First-principles data

Formula; System; Functional; Remark; IR band intensity per simulation cell (sum over both field directions parallel to the surface) [km/mol]
amorphous SiO2 with 4.1 OH per nm²; band of the symmetric C-H stretch of CH2 bonded to C and Si (one mode per cell) at the reacting site after the step O-H* + O-Si(nPr)Cl2* → (O)2Si(nPr)Cl* + HCl (earlier: Si(nPr)Cl3 binds at O-H and loses Cl as HCl), 1.5 nm² cell; DFT (PBEsol); "not checked against measurements; one small patch, and a learned potential made the glass; the product may have lower forms; rough, from few k-points"; 3.2